Calculated properties

1. Hf2ZrS6 [Cm]: DFT (PBEsol) (remark: doubtful) total (electronic + ionic) dielectric constant 36.8
2. Ag₅ZrO₃ [P31m]: SevenNet-0 (machine-learned potential) volume 15.9 Å³/atom
3. ordered W₁.₅Mo₀.₅Ru [P4/mmm]: hybrid DFT (HSE06) lowest zone-centre optic mode frequency (negative when imaginary) -102.6 cm⁻¹
4. TlZr₂ [I4/mmm]: optB88-vdW DOS near E_F (about ±0.2 eV) 1.006 states/eV per atom, ⟨v_F⟩ 3.243 10⁵ m/s
5. KPbIrH6 [F-43m]: DFT (r2SCAN) (remark: doubtful) hole effective mass m_h* harmonically averaged over directions 2.767 m₀
6. TiV2Ru [Immm]: hybrid DFT (HSE06) calculated band gap 0.00 eV
7. AgRhS2 [R-3m]: DFT (PBEsol) lowest zone-centre optic mode frequency (negative when imaginary) 68.34 cm⁻¹
8. BaMgAg [P-6m2]: DFT (r2SCAN) volume 33.3 Å³/atom
9. ordered AlP₀.₈Sb₀.₂ [I4̄m2]: PET-OMat-S (machine-learned potential) K_0 73 GPa
10. HfZr2Rh [P4/mmm]: DFT (PBEsol) (remark: without LO-TO splitting) top zone-centre optical mode 199 cm⁻¹
11. GaCuMg₆ [I4/mmm]: DFT (r2SCAN) formation enthalpy -0.03 eV per atom
12. CuSc₅S₈ [F4̄3m]: r2SCAN+SOC calculated band gap 1.20 eV
13. 3R-MoSe₂, ε_[11̄00] = +1%, uniaxial: optB86b-vdW volume 20.6 Å³/atom
14. ordered Zr₀.₅Ti₀.₅GeSi [C2/m]: SOGGA (remark: doubtful: it includes the strain energy of another functional's geometry) formation enthalpy -0.48 eV per atom
15. RbCs₅Cl₂Br₄ [C2/m]: HSE12 K_0 12 GPa
16. Mn2OSe [P3m1], at 1 GPa: hybrid DFT (HSE06) calculated band gap 0.00 eV
17. B₄P₃Sb [Amm2], ε_[100] = +1.5%, uniaxial: PBE0 calculated band gap 1.92 eV
18. HfTiSi2O8 [I-4m2]: DFT (r2SCAN) formation enthalpy -3.24 eV per atom
19. PtRu₃Mo₂W₂ [Cmm2]: PET-OMat-S (machine-learned potential) volume 15.0 Å³/atom
20. Hf₃SSe₅ [P3m1]: r2SCAN+D3(BJ) formation enthalpy -1.61 eV per atom
21. Mo₅Sc [C2/m], +1.5% biaxial strain in (001), no Poisson relaxation: HSEsol DOS near E_F (about ±0.2 eV) 0.551 states/eV per atom, ΔE vs. the undeformed cell 11.86 meV per atom, mean in-plane stress σ_∥ (positive = tensile) 7.704 GPa
22. Ge₃S₄Te₂ [P3̄m1]: r2SCAN+rVV10 DOS near E_F (about ±0.2 eV) 0.502 states/eV per atom
23. CuMgKS₂ [P2/c], P = 4.5 GPa: HISS calculated band gap 3.69 eV
24. SnMoTi₂ [Ama2]: MACE-MPA-0 (machine-learned potential) formation enthalpy -0.29 eV per atom
25. VB₂ [P6₃/mmc]: DFT (PBEsol) lowest zone-centre optic mode frequency (negative when imaginary) 154.8 cm⁻¹
26. Ag₃K₃AsP [R3m]: DFT (PBEsol) hole effective mass m_h* harmonically averaged over directions 0.507 m₀, Voigt–Reuss–Hill shear modulus 12.14 GPa, E_Hill 31.79 GPa, maximum phonon frequency at Γ (simulation cell) 315.9 cm⁻¹, formation energy referenced to the R3̄m phases of K₃Ag₃P₂ and K₃Ag₃As₂ 0.954 meV per atom, Hill-averaged Poisson ratio 0.309
27. GaLu₃N [Pm3̄m]: vdW-DF2 formation enthalpy -0.90 eV per atom
28. AuPd4 [I4/mmm]: DFT (r2SCAN) lowest zone-centre optic mode frequency (negative when imaginary) 94.72 cm⁻¹
29. V [Pm3̄n]: r2SCAN+SOC DOS near E_F (about ±0.2 eV) 1.111 states/eV per atom
30. GaSnAgF₆ [P312], -3% equibiaxial strain in (112̄0): DFT (LDA) ΔE vs. the undeformed cell 0.416 meV per atom, mean in-plane stress σ_∥ (positive = tensile) -0.113 GPa
31. omega-Ti: DFT (PBEsol) DOS near E_F (about ±0.2 eV) 0.999 states/eV per atom, ⟨v_F⟩ 2.284 10⁵ m/s
32. HgPt₃O₆ [Cmmm]: hybrid DFT (HSE06) calculated band gap 1.11 eV